clean Al(111) + 1.2 O/nm², recoil ejection of AlO from the surface, kick along the outward normal to the group AlO as a whole with ligands that it shared with its neighbours, which has 9 Al-Al and 2 O-Al bonds to the surface and whose Al lies 0.76 Å below the highest atom, 0.83 nm² cell at 0 K by r2SCAN molecular dynamics (remark: not checked against measurements) -> kinetic energy left in the outward centre-of-mass motion of AlO once free of the surface, estimated for a recoil of 11.1 eV 1.37 eV, kinetic energy left in the outward centre-of-mass motion of AlO once free of the surface, estimated for a recoil of 12.08 eV 3.14 eV